Simulation summary

| compound | system | theory | S(TS) − ΣS(isolated starting reactants) at 298 K and 1 bar for step 1 of 2 on the singlet path [J/(mol K)] | zero-point part of the activation enthalpy with respect to the separated reactants in step 1 of the 2-step singlet mechanism [kJ/mol] |
|---|---|---|---|---|
| gas-phase ligand-exchange reaction Rh(hfac)(CO)₂ + AlCl₃ → RhCl(CO)₂ + Al(hfac)Cl₂ | hfac: hexafluoroacetylacetonate | ωB97X-D3(BJ) | -187.5 | 2.1 |
| the gas-phase ligand exchange MoH(O)2Br + AlH3 → MoH2(O)2 + AlH2Br | - | ωB97X-D3(BJ) | -158.8 | 10.7 |